Calculated properties

compound & space group & case & functional & remark & result \\
\hline
ordered SnSe$_{0.5}$S$_{0.5}$ & P4/mmm & - & r2SCAN+rVV10 & - & mass per unit volume 5.67 g/cm³; energy above the convex hull of competing phases 80 meV/atom; cohesive energy of the solid 3.60 eV atom⁻¹; DOS at the Fermi level 0.02 per eV per atom \\
CaAlSnN$_{3}$ & R3m & - & DFT (r2SCAN) & - & ion-clamped dielectric constant (r²SCAN) 5.89 \\
MgTe2O5 & Pbcn & - & hybrid DFT (HSE06) & - & calculated smallest direct band-gap energy E$_{g}$,dir 3.37 eV \\
Cs2Sr(N3)4 & Cmcm & - & an independent-particle absorption spectrum (r2SCAN, shifted to HSE06's gap) & - & optical anisotropy Δn (589 nm) 0.434; index of refraction at 589 nm 1.83; calculated absorption onset offset E$_{onset}$ − E$_{g}$ 0.13 eV \\
NaTaO2F2 & Pnc2 & - & hybrid DFT (HSE06) & - & calculated VBM–CBM gap 5.03 eV \\
Na$_{2}$MgSnTe$_{4}$ & I-42m & - & hybrid DFT (HSE06) & - & calculated VBM–CBM gap 1.26 eV \\
LaGaSe$_{2}$ & R-3m & - & r2SCAN+rVV10 & - & V/N 29.1 Å^3/atom \\
ThCdSbN & P4/nmm & - & hybrid DFT (HSE06) & - & V/N 22.6 Å^3/atom \\
LiCaHg & Imm2 & - & DFT-PBEsol & - & formation energy -0.40 eV atom⁻¹ \\
Li$_{2}$NiP$_{2}$ & P4/mbm & - & DFT (r2SCAN) & - & magnetic moment per atom 0.00 Bohr magnetons per atom \\
Ca2(CN2)F2 & P21/m & - & PBE0 & - & calculated smallest direct band-gap energy E$_{g}$,dir 6.60 eV; mass per unit volume 2.61 g/cm³ \\
Li2PdGe & F-43m & wavelength: 633, thickness: 10 & DFT-PBEsol & - & difference in reflectivity between polarization directions at a wavelength of 633 nm 0 points \\
Sn$_{3}$Se$_{2}$Br$_{2}$ & P2$_{1}$/m & - & DFT (r2SCAN) & - & formation energy -0.59 eV atom⁻¹ \\
CoAlSi & F-43m & - & DFT-PBEsol & - & ω$_{log}$ 19.8 meV; clean-limit London penetration depth 37 nm; ξ$_{0}$ (clean limit) 139 nm; relative width of the superconducting gap distribution on the Fermi surface 38 %; λ$_{ep}$⟨(ħω)²⟩ 385 meV² \\
KAcNb$_{2}$O$_{6}$ & P4/mmm & - & DFT (r2SCAN) & - & magnetic moment per atom 0.00 Bohr magnetons per atom \\
TaRuRh2 & P4/mmm & - & DFT (r2SCAN) & - & magnetic moment per atom 0.00 Bohr magnetons per atom \\
NaYPd$_{2}$Bi$_{2}$ & P6$_{3}$/mmc & - & DFT-PBEsol & - & magnetic moment per atom 0.00 Bohr magnetons per atom \\
NaPd$_{2}$In & I4/mmm & - & DFT-PBEsol & - & phonon-limited resistivity along the most conductive direction at 300 K 2.77 μΩ-cm; ratio of the largest to the smallest principal resistivity 2.35; electrical resistivity of a square nanowire 8 nm wide at 300 K 11.0 μΩ-cm \\
Cu$_{2}$Al$_{2}$Se$_{3}$S & C2 & - & DFT (r2SCAN) & without LO-TO splitting & maximum zone-center phonon frequency (no LO-TO splitting) 411 cm⁻¹ \\
infinite-layer LaPdO2 & - & - & DFT (r2SCAN) & - & magnetic moment per atom 0.00 Bohr magnetons per atom \\
2H-LiTaSe$_{2}$ & - & - & hybrid DFT (HSE06) & - & calculated VBM–CBM gap 1.03 eV \\
α-bismuth monobromide & - & - & r2SCAN+rVV10 & - & largest principal effective mass of holes 2.57 mₑ; separation ΔE between the top valence band and the next lower band at the hole band edge 0.10 eV; minimum CB to CB+1 separation ΔE$_{min}$ around the CBM 0.01 eV; minimum splitting between the top two valence bands near the VBM 0.03 eV; mean effective mass m* of the heavier charge carrier 0.62 mₑ; electron vs. hole anisotropy contrast 5.0 \\
WReTe$_{2}$ & P-4m2 & - & r2SCAN+rVV10 & - & mass per unit volume 10.38 g/cm³; energy above the convex hull of competing phases 478 meV/atom; cohesive energy of the solid 5.00 eV atom⁻¹; DOS at the Fermi level 0.52 per eV per atom \\
SrCu$_{2}$O$_{3}$ & Pmmm & - & rev-vdW-DF2 & - & formation energy -1.45 eV atom⁻¹ \\
NbSeCl & C2/m & - & r2SCAN+D4 & - & mass per unit volume 5.13 g/cm³; energy above the convex hull of competing phases 35 meV/atom \\
Tl2MgI2Cl2 & I4/mmm & - & r2SCAN+rVV10 & - & pressure coefficient of the mean refractive index 39.14 10⁻³ per GPa; maximum stress-optic coefficient 41.95 per TPa; maximum M$_{2}$ (longitudinal acoustic mode) 119.7 10⁻¹⁵ s³/kg; Brillouin figure (n⁷p²/ρv)_max 1407.8 10⁻⁹ m² s/kg \\
Li$_{3}$PH$_{2}$ & P4mm & - & r2SCAN+rVV10 & - & mass per unit volume 1.40 g/cm³; energy above the convex hull of competing phases 38 meV/atom; cohesive energy of the solid 2.67 eV atom⁻¹ \\
LiTi$_{2}$N$_{3}$ & Immm & - & DFT (r2SCAN) & - & mass per unit volume 4.31 g/cm³; energy above the convex hull of competing phases -18 meV/atom; cohesive energy of the solid 5.83 eV atom⁻¹ \\
HgSbO3 & P-31m & - & r2SCAN with independent particles and HSE06's gap, at long wavelengths & - & independent-particle birefringence Δn in the long-wavelength limit 0.277; independent-particle refractive index in the long-wavelength limit 2.01 \\
Y3Ni2 & C2/m & - & DFT (r2SCAN) & - & current spin polarisation (positive for majority spin) 0.0 %; smallest principal plasma frequency 2.17 eV; free-carrier plasma frequency along the direction where it is highest 3.20 eV; resistivity–mean free path product 20.3 10⁻¹⁶ Ω m²; resistivity–mean free path product along the most favorable axis 15.5 10⁻¹⁶ Ω m²; ρ$_{0λ}$ along the worst transport axis 31.8 10⁻¹⁶ Ω m² \\
Rb$_{2}$AgMnCl$_{6}$ & Fm-3m & - & r2SCAN+U+rVV10 & - & highest magnetic moment on any atom 4.14 Bohr magnetons; magnetic polarization J 0.18 T; Fermi-level spin polarization magnitude 100 %; FM stabilisation energy against the most favourable competing order 91 meV per magnetic atom \\
CaTaO2N & Cmc21 & - & DFT (r2SCAN) & - & ion-clamped dielectric constant (r²SCAN) 5.69 \\